- GaN(10-10), with one OH on each top Ga and one H on each top N, after adsorbing 8.1 HCl per nm², 0.99 nm² cell: r2SCAN+rVV10 (remark: a rebuilt layer, which a real surface needn't reach; from a provisional projection) mean Cl-Ga ICOHP for added chlorine bonded to 1 Ga -6.57 eV, mean BO(Cl–Ga) by ICOBI, added Cl bonded to 1 Ga 0.84